Computed values

Crystal	Symmetry	Case	Method	Remark	Result
Ti3Mn3SiAs2	P-62m	Sb_As defect, 1/6 substitution	r²SCAN	doubtful	density of states within about 0.4 eV of the Fermi energy 0.645 states/eV per atom; near-EF spin polarization -17.49 %; total spin moment ms of the cell 22.97 μB; highest spin moment of any atom 3.321 μB
CaRhFeAs2	F222	-	HSE	-	calculated bandgap 0.00 eV
ZrTi2Pd4Sb4	I-42m	-	r²SCAN	-	E_form -0.72 eV per atom
MgIn4Ga4	I4/mmm	neutral In_Ga defect, 27-atom cell, chemical potentials of the pure elements	GGA-PBEsol	-	E_form 0.02 eV